## a-InZnO (In:Zn = 1:2), O atom (of a hydroxyl; neighbours Zn at 1.92 Å (which has 4 O), Zn at 2.04 Å (4 O), In at 2.35 Å (6 O); H at 1.000 Å; 1.0 Å from the defect) at interstitial H (charge -1; as a hydroxyl; nearest metals Zn at 2.3 Å, Zn at 2.4 Å, In at 2.8 Å, Zn at 3.0 Å and In at 3.0 Å)
HSE06 ΔSCF on r²SCAN geometries results
remark: a learned potential made the glass; it may ionize in a larger cell; metals trap two of the electrons, and in HSE06 such forms are almost never as stable as charge +1; without the cell's charged background, about 0.2 eV higher per unit of positive charge
core-level O 1s binding-energy shift (relative to its element's mean in the defect-free film): 1.36 eV

## gas-phase dissociative electron attachment e⁻ + TiH(vinyl)3 → Ti(vinyl)3⁻ (rearranged) + H
PBE0-D3(BJ)//ωB97X-D3(BJ) results
remark: not checked against measurements; a ground state's spin is unsure
thermochemical threshold energy at 0 K: 1.82 eV

## diamond-cubic Ge (Fd-3m), S on Ge's site next to interstitial O, in its lowest form at each charge
r²SCAN results
lowest principal value of the elastic dipole (positive if it expands the crystal) (charge 0): -1.2 eV
middle principal value of the elastic dipole (positive if it expands the crystal) (charge 0): 6.8 eV
highest principal value of the elastic dipole (positive if it expands the crystal) (charge 0): 16.3 eV

## gas-phase protolysis Pt(CH3)3Cp + PH3 → Pt(CH3)2(PH2)Cp + CH4
transition-state theory with Eckart tunneling on ωB97M-V//ωB97X-D3(BJ) results
remark: this method missed its lab check on rates
log10 of the reaction probability per collision (100 °C, high-pressure limit): -29.6
log10 of the reaction probability per collision (200 °C, high-pressure limit): -24.4
log10 of the reaction probability per collision (300 °C, high-pressure limit): -20.9
log10 of the reaction probability per collision (400 °C, high-pressure limit): -18.4

## hydroxylated m-HfO2(001) with 7.6 bridging OH per nm², reaction O-H* + O-SiH2(NEt2)* → (O)2SiH2* + HNEt2 (later ligand exchange; following O-H* + SiH2(NEt2)2 → O-SiH2(NEt2)* + HNEt2; the grafted Si is bonded to one O of the surface), simulation box cross-sectional area: 1.06 nm2
rev-vdW-DF2//r²SCAN+rVV10 results
remark: not checked against measurements
reaction energy (to the separated products): 0.14 eV
reaction energy (to the adsorbed products, before desorption): -0.61 eV
desorption energy of the gaseous product: 0.74 eV

## Ru(0001) covered by a quarter monolayer of hcp-hollow O in a (2×2) structure, band of the antisymmetric C-H stretch of CH3 bonded to three Ru (one mode per cell) at the reacting site after the step AlMe3 → AlMe2* + Me*, computational cell 1.0 nm² in area
rev-vdW-DF2 results
remark: not checked against measurements; the product may have lower forms
infrared intensity (per cell, field normal to the surface): 0.1 km/mol

## (10-10)-oriented AlN whose outermost Al atoms each carry one NH2 and whose outermost N atoms each carry one H, adsorbed product of the step N-H* + SiCl4 → N-SiCl3* + HCl, adsorbed at a surface density of 1.08 × 10¹⁴ per cm²
r²SCAN on r²SCAN+rVV10 geometries results
remark: the product may have lower forms
shift of the vacuum level by the adsorbate (relative to the adsorbate-free surface): 1.88 eV

## β-Ga2O3 (C2/m), Mg on Ga's site next to Sn on Ga's site, charge +1, spin 1/2, on the Ga site with 6 O at a mean 2.00 Å and the Ga site with 6 O at a mean 2.00 Å, about C1 symmetry, nucleus: Sn with 6 O at 1.99 to 2.11 Å, part of the defect, 4.82 Å from the atom with the most spin
DD-PBE0 on HSE06 geometries results
remark: the isotropic part lacks core polarization
isotropic ¹¹⁹Sn hyperfine coupling a: 1.30 MHz
axial ¹¹⁹Sn hyperfine coupling b (A∥ = a + 2b): -0.21 MHz

## tetragonal SrTiO3, Ir dopant on a Ti site, spin-polarized, total moment 1 μB at charge state 0 and 0 μB at charge state -1
DD-r²SCAN results
remark: the carrier changes its orbital on the way; depends on the cell's size; may include a distortion of the host itself; such barriers missed their lab check, and real ones can be far lower
classical capture barrier from the configuration-coordinate curves (electron capture at charge 0): 0.24 eV
Marcus capture barrier (electron capture at charge 0): 0.22 eV
Marcus capture barrier (hole capture at charge -1): 0.53 eV

## reaction SiH3N(CH3)2* → N(CH3)2* + SiH3* on Si-terminated PtSi(011) (axes b < a < c) precovered with 15.8 Si per nm², slab area 1.58 × 10⁻¹⁴ cm² per cell
r²SCAN+rVV10//rev-vdW-DF2 results
remark: the same calculation in rev-vdW-DF2 missed its lab check on clean surfaces' barriers; the surface itself rearranges; the search may have missed a lower arrangement of the layer; DFT didn't follow the whole path
activation barrier from the adsorbed reactant: 0.24 eV
energy of the transition state relative to the gas-phase reactant: -0.92 eV
energy of the transition state less that on the clean surface, both relative to the gas: 0.21 eV

## amorphous SiC:H dielectric whose H atomic fraction is 42% (represented by Si40C44H60), reaction Si-CH3 + CH3OH → Si-OCH3 + CH4 of one molecule with one Si-CH3 bond, one representative site: d(Si–C) = 1.88 Å, attacked Si neighbors 4 C, leaving C neighbors 3 H + 1 Si, ∠Si–C–X = 106°, 108°, 120° from this bond
PBE0-D3(BJ) on r²SCAN+rVV10 geometries results
remark: barely checked against measurements; the glass is a bond-switching model; probably about 0.2 eV too low, to judge by coupled cluster on molecules
transition-state energy (relative to the free gas and the empty glass): 2.34 eV
activation barrier (from the molecule's lowest state beside the bond): 2.03 eV

## gas-phase reaction Ti(OMe)3(OiPr) → Ti(OMe)3 + OiPr
a collision-limit estimate on ωB97M(2)//PBE0-D3(BJ) results
remark: not checked against measurements
log10 of an upper bound on the high-pressure rate constant in s⁻¹ (200 °C): -24.5
log10 of an upper bound on the high-pressure rate constant in s⁻¹ (300 °C): -16.7
log10 of an upper bound on the high-pressure rate constant in s⁻¹ (400 °C): -11.2